Simulation summary

reaction Rh(acac)(cod)* → Rh(acac)* + cod* on Rh(111) precovered with 10.2 Si per nm², 1.57 nm² cell, acac: acetylacetonate, cod: 1,5-cyclooctadiene; harmonic transition-state theory on optB88-vdW//rev-vdW-DF2 (remark: the same calculation in rev-vdW-DF2 missed its lab check on clean surfaces' barriers; the barrier may be far too high, as the path may not begin at the reactant's lowest pose; the surface itself rearranges; only an estimate, as no saddle converged; may be too fast, as any rise to the separated fragments isn't counted); log10 of the reaction probability per incident gas molecule at 300 °C 0.0
the reaction Si2H6* → 2 SiH3* on Mo(110) precovered with 8.0 O per nm², 1.12 nm² cell; harmonic transition-state theory on r2SCAN+rVV10//rev-vdW-DF2 (remark: the same calculation in rev-vdW-DF2 missed its lab check on clean surfaces' barriers; the layer rearranges into a higher form than its reference, and a lower one may exist); log10 of the reactive sticking probability at 300 °C, assuming no blocking by the layer 0.0
reaction Ru(PhEt)(chd)* → Ru(cyclo[CH2CHCHCHCHCH])(PhEt)* + H* on Ru(0001) precovered with 7.5 O per nm², 1.59 nm² cell, PhEt: ethylbenzene, chd: 1,3-cyclohexadiene; harmonic transition-state theory on RPBE//rev-vdW-DF2 (remark: any barrier to entering the layer is left out; may be too fast, as any rise to the separated fragments isn't counted); log10 of the reactive sticking probability at 300 °C, assuming no blocking by the layer -13.8
reaction Ir(EtCp)(cod)* → Ir(cyclo[CCH2CH2CHCHCH2CH2CH])(EtCp)* + H* on Ir(111) precovered with 0.6 (EtCp) per nm², 1.61 nm² cell, cod: 1,5-cyclooctadiene; harmonic transition-state theory on r2SCAN+rVV10//rev-vdW-DF2 (remark: the same calculation in rev-vdW-DF2 missed its lab check on clean surfaces' barriers; any barrier to entering the layer is left out; may be too fast, as any rise to the separated fragments isn't counted); log10 of the reactive sticking probability at 300 °C, assuming no blocking by the layer 0.0